{"compound": "gaseous C2HF", "system": "name: fluoroacetylene", "method": "binary-encounter-Bethe (BEB) theory on G0W0 levels//ωB97X-D3(BJ)", "remark": "this method missed its lab check", "peak total electron-impact ionization cross section [Å²]": 5.06}
{"compound": "gaseous GeBr2I", "system": "name: dibromoiodogermyl radical", "method": "binary-encounter-Bethe (BEB) theory on Hartree-Fock orbitals with an ωB97M-V threshold", "remark": "this method missed its lab check", "peak total electron-impact ionization cross section [Å²]": 15.9}
{"compound": "gaseous InH2(SMe)", "system": "name: dihydrido(methanethiolato)indium", "method": "binary-encounter-Bethe (BEB) theory on Hartree-Fock orbitals with an ωB97M-V threshold", "remark": "this method missed its lab check", "peak total electron-impact ionization cross section [Å²]": 11.6}
{"compound": "gaseous HfCl(NH2)", "system": "name: amidochlorohafnium", "method": "binary-encounter-Bethe (BEB) theory on G0W0 levels//ωB97X-D3(BJ)", "remark": "not checked against measurements; the spin-orbit correction may lower a closed shell slightly too much", "peak total electron-impact ionization cross section [Å²]": 12.1, "electron energy at the peak of the ionization cross section [eV]": 62}
{"compound": "gaseous TaCl4(SMe)", "system": "name: tetrachloro(methanethiolato)tantalum", "method": "binary-encounter-Bethe (BEB) theory on G0W0 levels//ωB97X-D3(BJ)", "remark": "not checked against measurements", "peak total electron-impact ionization cross section [Å²]": 25.1, "electron energy at the peak of the ionization cross section [eV]": 68}
{"compound": "gaseous Mo(O)Me", "system": "name: methyloxomolybdenum", "method": "binary-encounter-Bethe (BEB) theory on G0W0 levels//ωB97X-D3(BJ)", "remark": "not checked against measurements", "peak total electron-impact ionization cross section [Å²]": 10.6, "electron energy at the peak of the ionization cross section [eV]": 74}
{"compound": "gaseous Si(nPr)", "system": "name: propylsilicon", "method": "binary-encounter-Bethe (BEB) theory on G0W0 levels//ωB97X-D3(BJ)", "remark": "this method missed its lab check", "peak total electron-impact ionization cross section [Å²]": 13.2}
{"compound": "gaseous VPhCl3", "system": "name: trichloro(phenyl)vanadium", "method": "binary-encounter-Bethe (BEB) theory on G0W0 levels//ωB97X-D3(BJ)", "remark": "not checked against measurements", "peak total electron-impact ionization cross section [Å²]": 27.4, "electron energy at the peak of the ionization cross section [eV]": 72}
{"compound": "gaseous Ni(MeCp)(OH)", "system": "name: hydroxo(methylcyclopentadienyl)nickel", "method": "binary-encounter-Bethe (BEB) theory on G0W0 levels//ωB97X-D3(BJ)", "remark": "not checked against measurements", "peak total electron-impact ionization cross section [Å²]": 19.7, "electron energy at the peak of the ionization cross section [eV]": 86}
{"compound": "gaseous AsH(CF3)", "system": "name: hydrido(trifluoromethyl)arsenic", "method": "binary-encounter-Bethe (BEB) theory on Hartree-Fock orbitals with an ωB97M-V threshold", "remark": "this method missed its lab check", "peak total electron-impact ionization cross section [Å²]": 7.75}
{"compound": "gaseous SeH(NHMe)", "system": "name: hydrido(methylamido)selenium", "method": "binary-encounter-Bethe (BEB) theory on Hartree-Fock orbitals with an ωB97M-V threshold", "remark": "this method missed its lab check", "peak total electron-impact ionization cross section [Å²]": 9.58}
{"compound": "gaseous As(OMe)3", "system": "name: trimethoxyarsine", "method": "binary-encounter-Bethe (BEB) theory on G0W0 levels//ωB97X-D3(BJ)", "remark": "this method missed its lab check", "peak total electron-impact ionization cross section [Å²]": 17.9}